{"compound": "rhombohedral hafnium gallium nitride (Hf2GaN)", "space_group": "No. 166", "system": "under uniaxial strain of -0.5% in the [11-20] direction", "method": "DFT-PBEsol", "volume per atom [Å3/atom]": 15.0}
{"compound": "orthorhombic Nd-Ni-Al compound NdNiAl2", "space_group": "No. 63", "method": "DFT (r2SCAN)", "mean density of states in a window of roughly ±0.2 eV centred on EF [states/eV per atom]": 0.598, "near-EF spin polarization [%]": 4.50, "max. atomic spin moment ms [Bohr magnetons]": 2.914}
{"compound": "ScCuHfSe4", "space_group": "Imma", "method": "MACE-MPA-0+D3(BJ) (machine-learned potential)", "G_VRH [GPa]": 21.13, "modulus of elasticity (Hill average) [GPa]": 57.62, "Hill-averaged Poisson ratio": 0.363, "isotropic aggregate VP [km/s]": 3.938, "polycrystalline shear wave velocity [km/s]": 1.824, "Debye temperature (elastic) [K]": 216.6}
{"compound": "trigonal TlCaO6I", "space_group": "No. 149", "method": "DFT-PBEsol", "remark": "without LO-TO splitting", "highest phonon wavenumber at q = 0 (without LO–TO splitting) [cm⁻¹]": 673}
{"compound": "cubic sodium oxide (Na2O)", "space_group": "No. 227", "system": "biaxially strained by +2% in the (111) plane, cell otherwise fixed", "method": "hybrid DFT (HSE06)", "avg. NN distance rNN [Å]": 2.176, "min. O–1NN distance [Å]": 2.173, "largest O–ligand distance in the first coordination shell [Å]": 2.179}
{"compound": "NbTiCSi", "space_group": "R3m", "method": "PET-MAD-S 1.6 (machine-learned potential)", "bulk elastic modulus [GPa]": 172}
{"compound": "rhombohedral ScCaSeS", "space_group": "No. 160", "method": "DFT-PBEsol", "computed band gap [eV]": 0.00}
{"compound": "monoclinic Ba2Si3O8", "space_group": "No. 4", "system": "-1.5% equibiaxial strain in (001)", "method": "TASK", "remark": "doubtful", "direction-averaged hole mass mh (harmonic mean) [m_0]": 6.356}
{"compound": "monoclinic MoWSSe3", "space_group": "No. 11", "method": "PET-OMAD-S+D3(BJ) (machine-learned potential)", "volume per atom [Å3/atom]": 18.2}
{"compound": "monoclinic Co-Cu compound CoCu5", "space_group": "No. 10", "method": "optB86b-vdW", "computed band gap [eV]": 0.00}
{"compound": "orthorhombic Co-Ru-Ni-Ag compound Co2Ru2NiAg", "space_group": "No. 38", "method": "DFT-PBEsol", "ΔEf [eV per atom]": 0.33}
{"compound": "monoclinic Mn-Fe-Ni compound Mn2FeNi6", "space_group": "No. 12", "method": "PBEsol+DMFT", "highest long-lived on-site d-electron moment in the paramagnetic (PM) phase [Bohr magnetons]": 3.452, "instantaneous d-shell moment (maximum over sites) [Bohr magnetons]": 3.630}